Computed values

At the G0W0@ωB97X-D3(BJ)//ωB97X-D3(BJ) level, gaseous HfF4(AsH3) (name: (arsine)tetrafluorohafnium) (remark: not checked against measurements) shows a binding energy of occupied level 1, counted from the highest, with levels of like energy grouped of 11.6 eV, a binding energy of occupied level 2, counted from the highest, with levels of like energy grouped of 14.3 eV, a binding energy of occupied level 3, counted from the highest, with levels of like energy grouped of 14.6 eV, a binding energy of occupied level 4, counted from the highest, with levels of like energy grouped of 14.6 eV, a binding energy of occupied level 5, counted from the highest, with levels of like energy grouped of 14.8 eV and a binding energy of occupied level 6, counted from the highest, with levels of like energy grouped of 15.6 eV. At the HSE06 level, Fe on Ga's site next to Li on Ga's site in wurtzite GaN (space group P63mc) (charge -2, spin 5/2, about Cs symmetry, nucleus: N with 3 Ga at 1.93 to 1.94 Å and 1 Fe at 2.02 Å, 2.02 Å from the atom with the most spin) shows a site-projected net spin of p character (PAW sphere) of 0.084 electrons.